Simulation summary

Au_5 on clean Ge(100)-p(2×2) with buckled dimers, lowest heaped or upright form; r²SCAN+rVV10; d_min(Au-Au) in the cluster 2.71 Å; minimum distance to surface Ge atoms 2.38 Å; Σq_Bader over the cluster atoms -0.99 e; ms of the cluster (Hirshfeld, net) 0.0 Bohr magnetons; adhesion energy relative to the free cluster frozen in its supported geometry (positive = bound) 8.47 eV